| crystal | space group | system | method | result | experiment |
|---|---|---|---|---|---|
| Mn11As2O16 | C2/m, #12 | - | r2SCAN+U | magnetic moment 0.17 μB per atom | - |
| PdPt2Sn3S3 | Pca21, #29 | - | HSE06 | computed band gap 0.78 eV | - |
| Ca4Cd3ZnHf8O24 | Pmc21 | - | HSE06 | computed band gap 4.94 eV | - |
| AuSbTe | Pnma, #62 | - | r²SCAN | volume 29.2 Å³ per atom | - |
| Pt11Ge6 | C222 | (031) surface | r²SCAN | surface energy 1.07 J/m² | - |
| Zr2NbSi2 | P4/mbm, #127 | - | r²SCAN | magnetic moment 0.00 μB per atom | - |
| Zn2Ti5N4 | P-3m1, #164 | - | r²SCAN | density 5.73 g/cm³; energy above competing phases 17 meV/atom; cohesive energy 5.62 eV/atom; states at Fermi level 0.52 per eV per atom | - |
| Sc2Hf3Pt3Cu2Sn5 | C2 | (11-2) surface | r²SCAN | surface energy 1.65 J/m² | - |
| Lu4BiSb3 | Pm-3m, #221 | - | r2SCAN+rVV10 | density 9.42 g/cm³; energy above competing phases 4 meV/atom; cohesive energy 4.80 eV/atom; states at Fermi level 0.11 per eV per atom | - |
| Hf | I-43d | - | r²SCAN | magnetic moment 0.00 μB per atom | - |
| Fe(SCN)2 | C2/m, #12 | - | r2SCAN+rVV10 | barrier to sliding 3.38 meV/Å² | - |
| Zn4Be12PoSe15 | R3m, #160 | - | r2SCANh | formation energy -0.87 eV per atom | - |
| NaGeN | P63mc, #186 | - | r²SCAN | electronic permittivity by r2SCAN 6.33 | - |
| Ru3Nb4O14 | P42/mnm | (101) surface | r²SCAN | surface energy 1.42 J/m² | - |
| GaAl3Sb4 | Pmn21, #31 | - | evGW0 from r2SCAN | least direct gap by evGW0 1.64 eV | - |
| Sr2LaO3 | I4/mmm, #139 | - | r2SCAN+rVV10 | volume 16.9 Å³ per atom | - |
| SrTa2O6 (010) | Pbcn, #60 | - | r²SCAN | surface energy 0.96 J/m² | - |
| Co15Ru15In2Al28 | P4/mmm, #123 | - | r²SCAN | computed band gap 0.00 eV | - |
| Ac3GaN4 | Pnma, #62 | - | HSE06 | computed band gap 2.60 eV | - |
| Ag2SnSeS2 | Cmc21 | - | HSE06 | computed least direct gap 1.04 eV | - |
| ScGe3 | Cmcm, #63 | face: (0 1 0) | r²SCAN | mean surface energy of the equilibrium shape 0.99 J/m²; share of the equilibrium shape on its main form of face 30 %; flatness of the equilibrium shape 1.04; elongation of the equilibrium shape 1.07; sphericity of the equilibrium shape 0.96; formation energy of a 5 nm particle -0.241 eV per atom | - |
| Fe2Pd7 (11-3) | C2/m, #12 | - | r²SCAN | surface energy 1.56 J/m² | - |
| Ca3V17O20 | C2/m, #12 | - | r2SCAN+U | density 5.14 g/cm³; energy above competing phases 40 meV/atom | - |
| Ca4In7RhO16 | Pm, #6 | Cd-on-In substitution (Cd(In)) | r2SCAN, against HSE06's band edges | dopant acceptor level above the valence-band top 0.68 eV; defect's deepest level, from the nearer band edge 0.68 eV | - |
| Li4Ca3Si2N6 | P-1, #2 | - | an estimate of Ce³⁺'s light (r2SCAN+U ΔSCF and a learned potential's force constants, scaled to measurement) | estimated energy of Ce³⁺'s 5d-4f emission 1.35 eV | - |
| Li2ZnSiTeSe3 | Pmn21, #31 | - | the study of doping limits (r2SCAN+rVV10, against HSE06's band edges) | p-type doping limit above the valence-band top 0.47 eV; n-type doping limit below the conduction-band bottom 1.23 eV; lower doping limit 0.47 eV | - |
| Zr4AlC3 | P63/mmc, #194 | - | r²SCAN | volume 15.3 Å³ per atom | - |
| Ca3(PO4)2 | R-3 | - | r²SCAN | shear modulus 50 GPa; Young's modulus 130 GPa | Ca3(PO4)2 (β, R3c): Young's modulus = 130 GPa (ceramic, fully dense, ultrasonic) |
| TaNiGe | Pnma, #62 | - | r²SCAN | shear modulus 84 GPa; Young's modulus 223 GPa | - |
| TlSr2TaO6 (100) | P21/c, #14 | - | r²SCAN | surface energy 1.04 J/m² | - |
| Hf5Pd3 (10-10) | P63/mcm, #193 | - | r²SCAN | work function 4.41 eV | - |
| Nb4CS4 | I4/mcm | no spin | r²SCAN | formation energy -0.83 eV per atom | - |